First-principles data

wurtzite AlN, oxygen on the nitrogen site, charge 0, spin 1/2, about Cs symmetry, nucleus: N with 4 Al at 1.87 to 1.89 Å, 1.89 Å from the atom with the most spin, mean of 4 alike / DD-PBE0 on HSE06 geometries (remark: this charge is never the stable one) / isotropic ¹⁴N hfcc 32.0 MHz / ¹⁴N anisotropic hyperfine constant b (A∥ = a + 2b) 1.80 MHz / ¹⁴N NQCC -0.19 MHz / spin-up minus spin-down electron count in the atom's Voronoi cell 0.053 electrons
gaseous WMe6, name: hexamethyltungsten / ωB97M-V without VV10//ωB97X-D3(BJ) (remark: not checked against measurements) / mean static electronic polarizability volume α′ 19.8 Å³
zinc-blende InP (space group F-43m), phosphorus vacancy, most stable configuration of each charge state / DD-r2SCAN / min eig(P<sub>ij</sub>), elastic dipole tensor, q = -1, E<sub>F</sub> − E<sub>VBM</sub> = 0 (positive for expansion) -15.0 eV / middle eigenvalue of the elastic dipole tensor, charge state -1, E<sub>F</sub> at the valence band maximum (positive for lattice expansion) -15.0 eV / P<sub>max</sub>(q = -1, E<sub>F</sub> = E<sub>VBM</sub>), largest eigenvalue of the elastic dipole tensor (positive = expansion) -3.2 eV
bare Mo(110), MoO2Cl2 adsorbed on a full inhibitor layer of C6H6 (bound by C6H6 → C6H5* + ½ H2; 2.6 per nm²), less one molecule per cell,, 1.54 nm² cell / rev-vdW-DF2//r2SCAN+rVV10 (remark: not checked against measurements) / molecular adsorption energy (negative if bound) -5.06 eV
reactant complex of the gas-phase ligand exchange Ir(C2H4)2Cp + Al(CH3)3 → Ir(C2H4)2(CH3) + Al(CH3)2Cp, total electron spin 0 / PBE0-D3(BJ)//ωB97X-D3(BJ) (remark: not checked against measurements) / enthalpy minus the summed enthalpies of the isolated reactants, all at 298 K -50.0 kJ/mol
gas-phase reaction NH3 + cyclo[NHSiH2NHSiH2] → NH2SiH2NHSiH2NH2, second reactant: a molecular model of a silazane ring of two Si; surface modeled: silicon nitride / transition-state theory with Eckart tunneling on CCSD(T)//ωB97X-D3(BJ) (remark: not checked against measurements; a structure keeps a stray imaginary mode) / log10(k<sub>∞</sub>/cm³ molecule⁻¹ s⁻¹) at 100 °C -23.0 / log10(k<sub>∞</sub>/cm³ molecule⁻¹ s⁻¹) at 200 °C -21.0 / log10(k<sub>∞</sub>/cm³ molecule⁻¹ s⁻¹) at 300 °C -19.6 / log10(k<sub>∞</sub>/cm³ molecule⁻¹ s⁻¹) at 400 °C -18.6
Si dangling bond back-bonded to three Si atoms near the HfO<sub>2</sub>/Si(001) interface, 0.7 Å into the Si from interface 2, the lower (001) face of Si against HfO2, total charge 0, reaction: Si• + H2O → Si-OH + H / HSE (remark: one path at one site in one model; the molecule starts bonded to another atom; the released atom ends up bonded, not free; an end point may not be fully relaxed; more than one step, with one saddle converged; not checked against measurements) / forward barrier height 0.31 eV
RuCl2(CO)3 on the (0001) surface of ruthenium / optB88-vdW//rev-vdW-DF2 (remark: the same calculation in rev-vdW-DF2 missed its lab check; some starts fell apart, so it may be short-lived) / E<sub>ads</sub> (negative if bound) -4.75 eV / formation energy referenced to solid Ru and gas-phase CH<sub>4</sub>, H<sub>2</sub>O, HCl and H<sub>2</sub> 0.86 eV
the gas-phase dissociation GeCpMe3⁻ (in loosely held pieces) → GeCpMe2 + CH3⁻ / ωB97M-V//ωB97X-D3(BJ) (remark: not checked against measurements; the ion is at best metastable) / ΔE<sub>diss</sub>(0 K) 2.82 eV
IrO<sub>2</sub> (space group P4<sub>2</sub>/mnm), rutile-type / r²SCAN / lattice parameter along the a axis 4.488 Å / lattice constant c 3.161 Å; vs observed: a = 4.5, c = 3.15 Å (C4 (rutile) type)
aqueous cleavage of the Si-Si bond of SiH2-SiH2 in the ring SiH2(SiH2)4 (a cluster model of amorphous silicon) by F⁻, microsolvated by 3 extra waters, 1 mol/L etchant, associative route, not the most favorable path found / r2SCAN-D4/SMD//B3LYP-D4 (remark: this method missed its lab check; rough, as a constrained structure stands in for a saddle) / free energy of activation ΔG<sub>act</sub> (25 °C, max. rise from reactants or any prior minimum) 78.3 kJ/mol
the reaction SiC* → C* + Si* on Ir(211) / harmonic transition-state theory on r2SCAN+rVV10//rev-vdW-DF2 (remark: the same calculation in rev-vdW-DF2 missed its lab check on barriers) / log10 k<sub>fwd</sub> (s⁻¹) at 200 °C 8.7 / log10 k<sub>fwd</sub> (s⁻¹) at 300 °C 9.5 / log10 k<sub>fwd</sub> (s⁻¹) at 400 °C 10.1 / log10 of the reverse rate constant in s⁻¹ at 300 °C, per site at unit coverages 1.2
C<sub>2</sub>H<sub>6</sub>* on Al/Rh-terminated RhAl(110) / rev-vdW-DF2 / ZPE change on adsorption -0.01 eV / net adsorbate charge (Bader partitioning of the electron density) -0.02 e / ΔWF on adsorption, 1.01 nm² per adsorbate -0.28 eV / maximum harmonic vibrational wavenumber of the adsorbate 3013 cm⁻¹
amorphous In<sub>2</sub>O<sub>3</sub>, O atom (bonded to 3 In; 3.05 Å from the defect) at interstitial H (charge +1; as a hydroxyl; nearest metals In at 2.7 Å, In at 2.8 Å, In at 3.1 Å, In at 3.2 Å and In at 3.2 Å) / r²SCAN (remark: not checked against measurements; a learned potential made the glass; includes a lasting rearrangement of the glass; without the cell's charged background, about 0.2 eV higher per unit of positive charge; with the core hole its sign may differ) / O 1s XPS binding energy shift (initial-state approximation) referenced to the mean of all O sites in the defect-free film -0.06 eV / O 1s BE shift (initial state only, same atom, defective minus pristine) 0.23 eV
a 3-layer stack of BN in Ab Ba Ab stacking, sites lettered from the bottom, anions in capitals / DFT-LDA (remark: not checked against measurements) / calculated energy band gap 4.17 eV
solution-phase Si-Si bond oxidation of SiH<sub>2</sub>(OH)-Si(SiH<sub>3</sub>)<sub>3</sub> (Si cluster model, oxidizer: H<sub>2</sub>O<sub>2</sub>, solvent: water), stepwise oxidation mechanism, 3 additional explicit waters, etchant concentration 1 mol/L / r2SCAN-D4/SMD//B3LYP-D4 (remark: this method missed its lab check) / Gibbs free energy of association of the separated reactants into the reactant complex at 25 °C 14.6 kJ/mol / Gibbs free energy difference ΔG at 25 °C of transition state 1 (Si-O formation accompanied by H transfer) with respect to the sum of the isolated reactants 56.0 kJ/mol / free energy of intermediate 2 (an adduct) with respect to the isolated reactants at 25 °C 35.4 kJ/mol / Gibbs energy of the third transition state relative to the separated reactants (Si-O forms, Si-Si breaks, O-O breaks and H transfer, 25 °C) 37.5 kJ/mol / ΔG of the product complex vs. separated reactants (25 °C) -473.6 kJ/mol
near-interface oxygen vacancy in a-HfO<sub>2</sub>/a-InGaZn<sub>4</sub>O<sub>7</sub>, at a depth of 1.8 Å in amorphous HfO<sub>2</sub> from interface 1 / TASK (remark: one site in one model; shallow levels aren't counted; the defect moves or rebonds away from this site; a lower structure may be missing) / equilibrium charge state over the entire bandgap of amorphous InGaZn<sub>4</sub>O<sub>7</sub> 2 e
amorphous In-Ga-Zn-O (In:Ga:Zn = 1:1:4), O atom (bonded to 1 In, 1 Ga and 1 Zn; 3.73 Å from the defect) at an O vacancy holding two H (charge +2; as one H on metal and a hydroxyl; the missing O was bonded to 1 Ga and 2 Zn; nearest metals Ga at 1.8 Å, Zn at 1.9 Å, Zn at 2.9 Å, Ga at 3.3 Å and Zn at 3.4 Å) / HSE06 on r2SCAN geometries (remark: such values missed their lab check; a learned potential made the glass) / ¹⁷O quadrupolar coupling constant C_Q 5.32 MHz
β-Ga<sub>2</sub>O<sub>3</sub>(001) slab in vacuum (6 cation layers, bulk space group C2/m), indexed on a 12.2 × 3.0 × 5.8 Å cell, 2×1 cell, with 1 × (O added as a peroxide) on each face per 37 Å² cell / r2SCAN+rVV10 (remark: not checked against measurements) / average metal–oxygen bond distance for surface O bonded to 2 cations 1.85 Å / mean Bader charge of 2-coordinate oxygen at the surface -1.25 e / average metal–oxygen bond distance for surface O bonded to 3 cations 1.93 Å / mean Bader charge of 3-coordinate oxygen at the surface -1.25 e / average metal–oxygen bond distance for surface O bonded to 4 cations 1.99 Å / mean Bader charge of 4-coordinate oxygen at the surface -1.31 e
gas-phase reaction WO2Cl2 → WO2Cl + Cl / r2SCAN-D4//PBE0-D3(BJ) / bond dissociation enthalpy, ΔH_298 457.0 kJ/mol
In-doped wurtzite Ga<sub>0.75</sub>Sc<sub>0.25</sub>N with In on 8.33% of cation sites, zero external stress, random alloy modelled by one Ga<sub>32</sub>Sc<sub>12</sub>In<sub>4</sub>N<sub>48</sub> SQS, no domain walls / r²SCAN (remark: not checked against measurements) / elastic constant C<sub>11</sub> 287 GPa / elastic constant C<sub>12</sub> 134 GPa / elastic constant C<sub>13</sub> 115 GPa / elastic constant C<sub>33</sub> 259 GPa / elastic constant C<sub>44</sub> 77 GPa
ligand-loss step Al(CH<sub>3</sub>CH(CH<sub>2</sub>)CH<sub>3</sub>)I_ads → AlI_ads + CH<sub>3</sub>CH(CH<sub>2</sub>)CH<sub>3</sub>_ads on the Al/Sc-terminated Al<sub>3</sub>Sc(111) slab / optB88-vdW//rev-vdW-DF2 (remark: this method puts whole depositions too far uphill) / ΔE of reaction with adsorbates at infinite separation 0.51 eV
*SiH<sub>3</sub>SiH<sub>2</sub>SiH<sub>2</sub> → *SiH<sub>3</sub>SiH<sub>2</sub> + *SiH<sub>2</sub> on the Si-terminated (111) facet of C54-TiSi<sub>2</sub> / harmonic transition-state theory on optB88-vdW//rev-vdW-DF2 (remark: the same calculation in rev-vdW-DF2 missed its lab check on barriers) / log10 k<sub>fwd</sub> (s⁻¹) at 200 °C 7.2 / log10 k<sub>fwd</sub> (s⁻¹) at 300 °C 8.3 / log10 k<sub>fwd</sub> (s⁻¹) at 400 °C 9.0 / log10 of the reverse rate constant in s⁻¹ at 300 °C, per site at unit coverages 6.5
inward migration of H at the Al<sub>3</sub>Ti(110) surface with Al termination, H areal density 1.4 nm⁻², from the energetically preferred site in the top 2.15 Å to that 2.15–4.3 Å below the surface / RPBE on rescaled rev-vdW-DF2 geometries (remark: not checked against measurements) / ZPE-uncorrected overall barrier 0.18 eV
amorphous In-Ga-Zn-O (In:Ga:Zn = 2:2:1), O atom (bonded to 1 In, 1 Ga and 1 Zn; 3.42 Å from the defect) at interstitial H (charge -1; as a hydroxyl; nearest metals Ga at 2.6 Å, In at 2.6 Å, Ga at 2.6 Å, In at 2.7 Å and Ga at 3.1 Å) / LAK on r2SCAN geometries (remark: such values missed their lab check; a learned potential made the glass; it may ionize in a larger cell; metals trap two of the electrons, and in HSE06 such forms are almost never as stable as charge +1) / ¹⁷O quadrupolar coupling constant C_Q -3.45 MHz
gas-phase dissociative ionization e⁻ + AlCl2(NMe3) → AlCl2 + NMe3⁺ + 2 e⁻ / ωB97M-V//ωB97X-D3(BJ) (remark: not checked against measurements) / E<sub>th</sub> (thermochemical, 0 K) 9.09 eV
La–Ga co-doped polar o-phase ZrO<sub>2</sub> (Pca2_1) with La on 3.12% and Ga on 3.12% of cation sites, compensated by vacancies on 1.56% of O sites, zero stress, one Zr<sub>30</sub>LaGaO<sub>63</sub> special quasirandom structure (SQS) / HSE (remark: not checked against measurements) / calculated energy band gap (counting any defect levels) 5.03 eV
gaseous SF4Cl, name: chlorotetrafluorosulfur / ωB97M-V//ωB97X-D3(BJ) / energy of the relaxed cation relative to the cation at the neutral geometry -1.64 eV / negative-ion energy change on relaxing from the neutral's geometry -1.23 eV
amorphous InGaZnO4, Ga atom (neighbours O at 1.82, 1.84, 1.85 and 1.92 Å; nearest metal In at 3.03 Å; 2.58 Å from the defect) at interstitial H (charge 0; as H on metal; nearest metals Zn at 1.8 Å, Ga at 2.5 Å, Ga at 2.6 Å, Ga at 2.8 Å and Zn at 2.9 Å) / LAK on r2SCAN geometries (remark: a learned potential made the glass; the structure isn't a minimum in HSE06; the isotropic part lacks core polarization; this form is never the stable one in HSE06) / isotropic average Tr(A)/3 of the ⁶⁹Ga hyperfine tensor -39.3 MHz / ⁶⁹Ga principal HFCC (smallest in magnitude) -38.0 MHz / ⁶⁹Ga hyperfine coupling A<sub>yy</sub> (intermediate-magnitude principal value) -38.6 MHz / largest-magnitude principal value of the ⁶⁹Ga hyperfine tensor -41.3 MHz
bare Cu(111), one impact of a neutral 25 eV Ar atom, incident along the normal, on a line that passes 1.39 Å from Cu at the top and 1.43 Å from Cu at the top, slab at 0 K / r2SCAN molecular dynamics (remark: not checked against measurements; one trajectory, not a mean) / N<sub>broken</sub> (slab bonds, final) 0.00
amorphous SiBCN network in which 8% of the atoms are hydrogen (simulation cell Si<sub>28</sub>B<sub>24</sub>N<sub>54</sub>C<sub>8</sub>H<sub>10</sub>), reaction Si-N + H2 → Si-H + H-N of one molecule with one Si-N bond, at one 1.9 Å bond picked for a low product, with the attacked Si bonded to 3 N and 1 C, and the leaving N to 1 B and 2 Si at angles of 103° and 154° to the bond / transition-state theory on r2SCAN+rVV10 (remark: not checked against measurements; the glass is a bond-switching model; other bonds change too; this glass's gap and easiest reactions may be those of defects; rough, as the saddle's unstable mode wasn't resolved; no tunnelling or back reaction) / log₁₀ of the elementary-step rate constant in s⁻¹ once the molecule has reached the bond, at 400 °C 12.7 / log10 per-bond rate (s⁻¹, equilibrated with 1 bar of gas, 400 °C) -6.3 / log₁₀ of the elementary-step rate constant in s⁻¹ once the molecule has reached the bond, at 900 °C 12.9 / log10 per-bond rate (s⁻¹, equilibrated with 1 bar of gas, 900 °C) -0.7
α-cristobalite SiO2(101) with 4.9 single silanols per nm², N atom (in C4H12NO3Si; bonded to 2 C and Si; accepting an H bond from O) of the adsorbed product of the step O-SiMe2(NMe2)* + O3 → O-SiMe(NMe2)(CH2-OOOH)* (earlier: SiMe2(NMe2)2 binds at O-H and loses NMe2 as HNMe2), coverage 0.61 per nm² / r2SCAN+rVV10 (remark: the product may have lower forms) / d(N–C) 1.47 Å / d(N–Si) 1.74 Å / H···A hydrogen-bond length (accepted from O) 1.71 Å / z − z(top heavy atom of the adsorbate-free surface) 1.7 Å